First-principles data

rev-vdW-DF2 predicts that Hf3SnSe7Te (space group P3m1) (+0.8% biaxial strain in the (0001) plane) has a mean atomic volume of 26.3 Å³ per atom.
PET-MAD-S 1.6 (machine-learned potential) gives ZnSnSb$_2$ (space group I-42d) (+2.4% uniaxial strain along [110], other dimensions held) a total energy per atom referenced to zero strain of 4.146 meV per atom and a uniaxial stress (tension positive) of 1.791 GPa.
r2SCAN meta-GGA predicts that Mg5Pd4Pt (space group P4/mmm) (+1.12% shear strain between [100] and [001]) has a calculated E$_g$ of 0.00 eV.
r2SCAN meta-GGA predicts that Nb$_4$VB$_6$ (space group Cmmm) has a ΔE$_f$ of -0.80 eV atom⁻¹.
HSE06 hybrid DFT gives MgY$_2$ (space group I4/mmm) a stiffness matrix element C13 of 29.45 GPa, a stiffness matrix element C33 of 61.56 GPa, a stiffness matrix element C44 of 47.19 GPa, a polycrystalline Poisson's ratio ν (Hill average) of 0.191, a polycrystalline longitudinal elastic wave velocity v$_l$ of 4.819 km/s and a v$_t$ (polycrystal) of 2.978 km/s.
PET-OMat-S+D3(BJ) (machine-learned potential) predicts that C$_2$N$_2$ (space group Pbca) (at 1 GPa) has a mean atomic volume of 15.7 Å³ per atom.
SevenNet-l3i5 (machine-learned potential) predicts that Ta$_3$Pb (space group I-42m) has a mean atomic volume of 20.1 Å³ per atom.
r2SCAN meta-GGA gives Ga4Bi2SeS (space group I-4m2) a mean density of states in a window of roughly ±0.2 eV centred on E$_F$ of 0.291 states/eV per atom.